Calculated properties

bare α-quartz SiO2(0001), closed by siloxane bridges, etch step (*O)2SiF2 + HF(g) → (*O)SiF3 + *OH (HF breaking the Si-O back bond; once the site has reacted with 2 HF), 1.44 nm² cell / HSE06-D3(BJ)//r2SCAN+rVV10 with a CCSD(T) cluster correction (remark: not checked against measurements) / adsorption energy before reaction (negative if bound) -0.21 eV / reaction energy (from the separated reactants to the product) -0.24 eV
monoclinic HfO2 (P21/c, no. 14), Y–N complex (Y_Hf–N_O), in its lowest form at each charge / HSE06 hybrid DFT (remark: the supercell may bias an open shell's anisotropy; not checked against measurements) / slope of the formation energy with tensile biaxial strain in the (001) plane (charge +3, Fermi level at the valence band top) -126 meV/% / slope of the formation energy with tensile strain under uniaxial stress along [100] (charge +3, Fermi level at the valence band top) -66 meV/%